DFT results

r²SCAN+rVV10 gives an unsupported 2-cation-layer (111) slab cleaved from ferroelectric o-ZrO₂ (Pca21) (top and bottom surfaces each with 4 adsorbed H₂O per 46 Å² cell, polar direction c) (remark: not checked against measurements) a bulk energy difference ΔE, parent phase minus monoclinic (P21/c) phase of 34.8 meV per cation.
one-shot HSE06 on r²SCAN+rVV10 orbitals and geometries gives a free-standing (110) slab of tetragonal (P42/nmc) HfO₂ with 4 cation layers (indices based on a 3.6 × 3.6 × 5.2 Å unit cell, bare surfaces, symmetry preserved) (remark: not checked against measurements) a bulk energy difference ΔE, parent phase minus monoclinic (P21/c) phase of 155.5 meV per cation.
one-shot HSE06 on r²SCAN+rVV10 orbitals and geometries gives a Pbcn Hf₀.₅Zr₀.₅O₂ (101) slab in vacuum (5 cation layers) (indexed with a = 4.9 Å, b = 5.7 Å, c = 5.2 Å, alternating Hf/Zr layers, no adsorbates) (remark: not checked against measurements) a bulk energy difference ΔE, parent phase minus monoclinic (P21/c) phase of 82.2 meV per cation.